Simulation summary

Calculations on an O vacancy in the interfacial region of orthorhombic HfO2(100) on amorphous SiO2 (site 4.5 Å deep in the orthorhombic HfO2 layer from interface 2, bound to 3 Hf atoms) with HISS (remark: one site in one model; the same calculation in HSE06 missed its lab check) yield a transition level above valence band of orthorhombic HfO2 (+2/+1) of 4.15 eV, a transition level above valence band of orthorhombic HfO2 (+1/0) of 4.70 eV and a transition level above valence band of orthorhombic HfO2 (0/-2) of 6.12 eV.
With HISS, we obtain for an O vacancy in the interfacial region of orthorhombic HfO2(100) on amorphous Al2O3 (site 4.6 Å deep in the orthorhombic HfO2 layer from interface 2, bound to 3 Hf atoms) (remark: one site in one model; a metastable level in HSE06; the same calculation in HSE06 missed its lab check) a transition level above valence band of orthorhombic HfO2 (0/-1) of 6.26 eV and a transition level above valence band of orthorhombic HfO2 (-1/-2) of 5.90 eV.